First-principles data

aqueous In–N cleavage intermediate of In(OH)2(H2O)-NHIn(OH)2(H2O) (cluster model for InN) with H3PO4 as the attacking reagent, 3 further explicit waters, etchant at 1 mol/L, a path on which the metal first binds the new group; at this point: with the bond whole and a new group other than water on the metal | B3LYP-D4/C-PCM | In–N distance to the leaving group 2.193 Å
first TS on the In–N cleavage pathway for F⁻ attack on the InN model cluster InF2(H2O)-NHIn(OH)2(H2O) in aqueous solution, 3 further explicit waters, etchant at 1 mol/L, a path on which the metal first binds the new group; at this point: In-F forms | B3LYP-D4/C-PCM | In–N distance to the leaving group 2.194 Å | magnitude of the imaginary vibrational frequency 94 cm^-1 | r(In–F, forming) 2.828 Å | angle θ between the incipient bond and the bond to the leaving group (LG) 73 deg